Relaxed structures from a DFT study of Al(CH2CHCH2)(CH3)2 adsorbed on Al-terminated NiAl(100)

They can include metastable forms and reference structures, such as a clean host or a free molecule. Learned potentials proposed many of the starting structures, and made any amorphous part.

A slab (Al49C5H11Ni36), relaxed in rev-vdW-DF2 with the first 48 atoms held:
101
Lattice="10.3862 0 0 -3.9947 9.5872 0 0 0 27.5" pbc="T T F"
Al 1.997 0.4 6
Al 5.992 1.198 6
Al -0.399 1.997 6
Al 3.595 2.796 6
Al 7.59 3.595 6
Al 1.198 4.394 6
Al 5.193 5.193 6
Al -1.198 5.992 6
Al 2.796 6.791 6
Al 6.791 7.59 6
Al 0.399 8.389 6
Al 4.394 9.188 6
Ni 0 0 7.44
Ni 3.995 0.799 7.44
Ni 7.989 1.598 7.44
Ni 1.598 2.397 7.44
Ni 5.593 3.196 7.44
Ni -0.799 3.995 7.44
Ni 3.196 4.794 7.44
Ni 7.19 5.593 7.44
Ni 0.799 6.392 7.44
Ni 4.794 7.19 7.44
Ni -1.598 7.989 7.44
Ni 2.397 8.788 7.44
Al 1.997 0.4 8.881
Al 5.992 1.198 8.881
Al -0.399 1.997 8.881
Al 3.595 2.796 8.881
Al 7.59 3.595 8.881
Al 1.198 4.394 8.881
Al 5.193 5.193 8.881
Al -1.198 5.992 8.881
Al 2.796 6.791 8.881
Al 6.791 7.59 8.881
Al 0.399 8.389 8.881
Al 4.394 9.188 8.881
Ni 0 0 10.321
Ni 3.995 0.799 10.321
Ni 7.989 1.598 10.321
Ni 1.598 2.397 10.321
Ni 5.593 3.196 10.321
Ni -0.799 3.995 10.321
Ni 3.196 4.794 10.321
Ni 7.19 5.593 10.321
Ni 0.799 6.392 10.321
Ni 4.794 7.19 10.321
Ni -1.598 7.989 10.321
Ni 2.397 8.788 10.321
Al -1.23 5.973 11.736
Al 6.767 7.576 11.743
Al 2.039 0.425 11.767
Al 6.001 1.212 11.788
Al -0.376 2.002 11.766
Al 3.603 2.799 11.797
Al 7.577 3.579 11.792
Al 1.208 4.386 11.768
Al 5.178 5.174 11.776
Al 2.78 6.799 11.772
Al 0.407 8.427 11.765
Al 4.396 9.173 11.768
Ni -1.632 7.961 13.136
Ni 0.073 0.008 13.168
Ni 8.021 1.565 13.245
Ni -0.811 3.991 13.202
Ni 7.131 5.563 13.241
Ni 0.701 6.407 13.155
Ni 4.775 7.122 13.24
Ni 1.668 2.415 13.321
Ni 5.574 3.203 13.293
Ni 3.216 4.782 13.291
Ni 2.386 8.864 13.309
Ni 4.091 0.885 13.359
Al 0.332 8.363 14.55
Al 2.038 0.361 14.583
Al -0.366 1.99 14.591
Al 1.158 4.453 14.568
Al -1.256 5.986 14.59
Al 2.712 6.812 14.553
Al 6.804 7.607 14.556
Al 4.48 9.135 14.555
Al 7.64 3.596 14.672
Al 6.1 1.24 14.8
Al 3.606 2.827 14.819
Al 5.199 5.228 14.767
H 1.353 9.561 16.692
C 3.715 3.075 16.827
C 5.003 5.254 16.772
C 6.112 0.753 16.866
H 4.071 5.832 16.982
Al 6.706 2.951 17.06
H 2.779 3.633 17.061
H 7.032 0.231 17.167
H 5.827 5.844 17.216
H 3.6 2.09 17.317
C 4.927 3.844 17.359
H 5.691 1.239 17.772
H 8.873 2.109 18.215
C 8.052 2.789 18.496
H 4.861 3.903 18.47
H 8.506 3.771 18.709
H 7.61 2.416 19.435

A slab (Al49C5H11Ni36), relaxed in rev-vdW-DF2 with the first 48 atoms held:
101
Lattice="10.3862 0 0 -3.9947 9.5872 0 0 0 27.5" pbc="T T F"
Al 1.997 0.4 6
Al 5.992 1.198 6
Al -0.399 1.997 6
Al 3.595 2.796 6
Al 7.59 3.595 6
Al 1.198 4.394 6
Al 5.193 5.193 6
Al -1.198 5.992 6
Al 2.796 6.791 6
Al 6.791 7.59 6
Al 0.399 8.389 6
Al 4.394 9.188 6
Ni 0 0 7.44
Ni 3.995 0.799 7.44
Ni 7.989 1.598 7.44
Ni 1.598 2.397 7.44
Ni 5.593 3.196 7.44
Ni -0.799 3.995 7.44
Ni 3.196 4.794 7.44
Ni 7.19 5.593 7.44
Ni 0.799 6.392 7.44
Ni 4.794 7.19 7.44
Ni -1.598 7.989 7.44
Ni 2.397 8.788 7.44
Al 1.997 0.4 8.881
Al 5.992 1.198 8.881
Al -0.399 1.997 8.881
Al 3.595 2.796 8.881
Al 7.59 3.595 8.881
Al 1.198 4.394 8.881
Al 5.193 5.193 8.881
Al -1.198 5.992 8.881
Al 2.796 6.791 8.881
Al 6.791 7.59 8.881
Al 0.399 8.389 8.881
Al 4.394 9.188 8.881
Ni 0 0 10.321
Ni 3.995 0.799 10.321
Ni 7.989 1.598 10.321
Ni 1.598 2.397 10.321
Ni 5.593 3.196 10.321
Ni -0.799 3.995 10.321
Ni 3.196 4.794 10.321
Ni 7.19 5.593 10.321
Ni 0.799 6.392 10.321
Ni 4.794 7.19 10.321
Ni -1.598 7.989 10.321
Ni 2.397 8.788 10.321
Al 3.644 2.783 11.748
Al 1.16 4.387 11.718
Al 2.814 6.821 11.743
Al 2.001 0.396 11.752
Al 6.037 1.21 11.826
Al -0.445 1.984 11.795
Al 7.583 3.565 11.829
Al 5.208 5.173 11.765
Al -1.219 5.991 11.756
Al 6.792 7.587 11.764
Al 0.398 8.4 11.767
Al 4.381 9.232 11.825
Ni 1.639 2.429 13.092
Ni 3.132 4.776 13.101
Ni 0.821 6.364 13.108
Ni 4.832 7.194 13.197
Ni -1.643 8.012 13.24
Ni -3.974 9.538 13.249
Ni 4.002 0.804 13.255
Ni -0.824 4 13.265
Ni 7.176 5.637 13.308
Ni 2.386 8.799 13.319
Ni 5.618 3.163 13.374
Ni 7.961 1.647 13.739
Al 5.073 5.211 14.547
Al 2.774 6.735 14.55
Al 2.02 0.449 14.585
Al -0.229 2.005 14.567
Al 3.527 2.848 14.587
Al 1.194 4.406 14.595
Al -1.113 6.042 14.552
Al 0.37 8.31 14.583
Al 5.858 1.131 14.74
Al 7.579 3.792 14.742
Al 4.437 9.047 14.702
Al 6.822 7.571 14.79
Al 7.884 1.731 16.328
C 6.237 7.923 16.703
C 4.973 8.835 16.684
H 4.873 1.042 16.753
C 7.584 3.796 16.94
H 8.22 4.695 16.912
C 5.961 1.043 16.959
H 6.555 4.101 17.185
H 6.036 6.971 17.225
H 4.129 8.297 17.152
H -0.215 0.974 17.277
H -3.333 8.418 17.259
H 6.197 0.042 17.35
C 9.132 0.615 17.384
H 6.027 1.774 17.786
H 7.977 3.279 17.843
H 8.939 0.565 18.474

A slab (Al49C5H11Ni36), relaxed in rev-vdW-DF2 with the first 48 atoms held:
101
Lattice="10.3862 0 0 -3.9947 9.5872 0 0 0 27.5" pbc="T T F"
Al 1.997 0.4 6
Al 5.992 1.198 6
Al -0.399 1.997 6
Al 3.595 2.796 6
Al 7.59 3.595 6
Al 1.198 4.394 6
Al 5.193 5.193 6
Al -1.198 5.992 6
Al 2.796 6.791 6
Al 6.791 7.59 6
Al 0.399 8.389 6
Al 4.394 9.188 6
Ni 0 0 7.44
Ni 3.995 0.799 7.44
Ni 7.989 1.598 7.44
Ni 1.598 2.397 7.44
Ni 5.593 3.196 7.44
Ni -0.799 3.995 7.44
Ni 3.196 4.794 7.44
Ni 7.19 5.593 7.44
Ni 0.799 6.392 7.44
Ni 4.794 7.19 7.44
Ni -1.598 7.989 7.44
Ni 2.397 8.788 7.44
Al 1.997 0.4 8.881
Al 5.992 1.198 8.881
Al -0.399 1.997 8.881
Al 3.595 2.796 8.881
Al 7.59 3.595 8.881
Al 1.198 4.394 8.881
Al 5.193 5.193 8.881
Al -1.198 5.992 8.881
Al 2.796 6.791 8.881
Al 6.791 7.59 8.881
Al 0.399 8.389 8.881
Al 4.394 9.188 8.881
Ni 0 0 10.321
Ni 3.995 0.799 10.321
Ni 7.989 1.598 10.321
Ni 1.598 2.397 10.321
Ni 5.593 3.196 10.321
Ni -0.799 3.995 10.321
Ni 3.196 4.794 10.321
Ni 7.19 5.593 10.321
Ni 0.799 6.392 10.321
Ni 4.794 7.19 10.321
Ni -1.598 7.989 10.321
Ni 2.397 8.788 10.321
Al 1.209 4.387 11.747
Al 5.19 5.207 11.749
Al 6.805 7.584 11.748
Al 2.005 0.394 11.781
Al 5.963 1.193 11.781
Al -0.401 1.994 11.755
Al 3.588 2.784 11.779
Al 7.591 3.569 11.773
Al -1.189 6.01 11.762
Al 2.787 6.81 11.757
Al 0.415 8.402 11.8
Al 4.388 9.19 11.759
Ni 10.372 0.009 13.18
Ni 8.002 1.569 13.229
Ni 5.585 3.242 13.245
Ni -0.779 3.981 13.179
Ni 3.213 4.833 13.165
Ni 7.197 5.533 13.172
Ni 4.782 7.233 13.236
Ni 1.547 2.336 13.276
Ni 0.813 6.369 13.257
Ni -1.564 8.034 13.31
Ni 2.469 8.798 13.298
Ni 3.901 0.803 13.359
Al 1.229 4.365 14.539
Al 6.805 7.527 14.496
Al 5.971 1.233 14.558
Al 3.575 2.863 14.584
Al 5.19 5.231 14.609
Al -1.217 5.966 14.562
Al 2.806 6.769 14.608
Al 0.457 8.379 14.629
Al -0.461 2.029 14.711
Al 7.597 3.601 14.695
Al 4.451 9.186 14.731
Al 1.897 0.376 14.78
C 9.029 0.03 16.62
C 1.157 0.746 16.637
C -0.337 1.193 16.662
H 1.781 1.558 17.052
Al 8.804 3.271 17.069
H 5.45 8.726 17.13
H 8.124 0.309 17.186
H 0.827 4.395 17.213
H -2.716 9.465 17.315
H -0.436 1.687 17.659
C -0.13 4.44 17.766
H -0.426 5.502 17.795
H 6.694 2.003 17.997
C 7.465 2.675 18.403
H 6.941 3.572 18.777
H 0.098 4.139 18.805
H 7.929 2.181 19.273

A slab (Al49C5H11Ni36), relaxed in rev-vdW-DF2 with the first 48 atoms held:
101
Lattice="10.3862 0 0 -3.9947 9.5872 0 0 0 27.5" pbc="T T F"
Al 1.997 0.4 6
Al 5.992 1.198 6
Al -0.399 1.997 6
Al 3.595 2.796 6
Al 7.59 3.595 6
Al 1.198 4.394 6
Al 5.193 5.193 6
Al -1.198 5.992 6
Al 2.796 6.791 6
Al 6.791 7.59 6
Al 0.399 8.389 6
Al 4.394 9.188 6
Ni 0 0 7.44
Ni 3.995 0.799 7.44
Ni 7.989 1.598 7.44
Ni 1.598 2.397 7.44
Ni 5.593 3.196 7.44
Ni -0.799 3.995 7.44
Ni 3.196 4.794 7.44
Ni 7.19 5.593 7.44
Ni 0.799 6.392 7.44
Ni 4.794 7.19 7.44
Ni -1.598 7.989 7.44
Ni 2.397 8.788 7.44
Al 1.997 0.4 8.881
Al 5.992 1.198 8.881
Al -0.399 1.997 8.881
Al 3.595 2.796 8.881
Al 7.59 3.595 8.881
Al 1.198 4.394 8.881
Al 5.193 5.193 8.881
Al -1.198 5.992 8.881
Al 2.796 6.791 8.881
Al 6.791 7.59 8.881
Al 0.399 8.389 8.881
Al 4.394 9.188 8.881
Ni 0 0 10.321
Ni 3.995 0.799 10.321
Ni 7.989 1.598 10.321
Ni 1.598 2.397 10.321
Ni 5.593 3.196 10.321
Ni -0.799 3.995 10.321
Ni 3.196 4.794 10.321
Ni 7.19 5.593 10.321
Ni 0.799 6.392 10.321
Ni 4.794 7.19 10.321
Ni -1.598 7.989 10.321
Ni 2.397 8.788 10.321
Al 2.025 0.435 11.745
Al 1.208 4.39 11.746
Al -1.243 5.97 11.739
Al 2.804 6.783 11.746
Al 6.768 7.55 11.745
Al 0.403 8.439 11.739
Al 5.998 1.243 11.828
Al -0.403 2.005 11.766
Al 3.652 2.807 11.828
Al 7.551 3.573 11.828
Al 5.205 5.136 11.828
Al 4.386 9.188 11.766
Ni 0.735 6.435 13.083
Ni -1.619 8.004 13.092
Ni -3.96 9.564 13.107
Ni 1.65 2.433 13.232
Ni -0.795 4 13.215
Ni 4.781 7.127 13.233
Ni 2.393 8.782 13.215
Ni 4.005 0.858 13.346
Ni 3.202 4.789 13.282
Ni 7.14 5.559 13.348
Ni 8.008 1.584 13.378
Ni 5.649 3.158 13.777
Al 1.14 4.481 14.549
Al 2.694 6.812 14.55
Al 1.977 0.354 14.573
Al -0.294 1.94 14.576
Al -1.19 6.076 14.553
Al 6.825 7.625 14.573
Al 0.325 8.35 14.553
Al 4.488 9.112 14.576
Al 6.023 0.991 14.716
Al 7.793 3.645 14.716
Al 3.463 2.827 14.819
Al 5.114 5.302 14.82
Al 5.969 2.944 16.396
H -1.462 3.891 16.654
H 2.295 9.449 16.671
C 3.328 3.16 16.829
C 4.751 5.294 16.831
C 5.994 0.893 16.936
C 7.873 3.699 16.939
H 2.406 3.768 16.984
H 3.834 5.91 16.983
H 4.994 0.812 17.391
H 3.146 2.204 17.353
C 4.568 3.874 17.391
H 7.533 4.622 17.436
H 5.561 5.831 17.357
H 6.726 1.148 17.725
H 7.978 2.897 17.692
H 4.596 3.855 18.496
